Calculated properties

Calculations on Sr2Cu4AgAs3 (space group P-4m2) with r2SCAN yield a 400–700 nm absorption cross section per volume of a sphere in water in the small-particle limit of 15 μm²/μm³ and a 700–1350 nm absorption cross section per volume of a sphere in water in the small-particle limit of 7.2 μm²/μm³.